First-principles data

HfSTe (R-3m) / optB88-vdW (remark: doubtful: it includes the strain energy of another functional's geometry) / enthalpy of formation -1.3 eV atom⁻¹
trigonal F6MnSr (P312, No. 149) / WC / enthalpy of formation -2.9 eV atom⁻¹
Eu3Mg4Y (P4/mmm) / r²SCAN / enthalpy of formation -0.1 eV atom⁻¹
tetragonal CaC4O4 (calcium squarate) (I41/amd, No. 141) / MACE-MPA-0 (machine-learned potential) / enthalpy of formation -1.3 eV atom⁻¹
rhombohedral Ge2IrPdSi2 (R-3m, No. 166) / RPA@r2SCAN / enthalpy of formation -0.2 eV atom⁻¹
tetragonal FeGe2 (iron digermanide) (P42/mnm, No. 136) / GGA-PBEsol / enthalpy of formation -0.1 eV atom⁻¹
monoclinic AlAsIn2P2 (Cm, No. 8) / HSE / enthalpy of formation -0.5 eV atom⁻¹
tetragonal Ge2HfNi2 (I4/mmm, No. 139) / r²SCAN / enthalpy of formation -0.5 eV atom⁻¹